{"compound": "zinc-blende ZnSe", "system": "v_Se-Li_Zn, charge -1, atom: Li with 3 Se at 2.47 Å, part of the defect", "method": "HSE06 ΔSCF on r2SCAN geometries", "remark": "such values missed their lab check, which had only other elements", "Li 1s core-level shift with respect to Li_Zn in the -1 charge state [eV]": 0.91}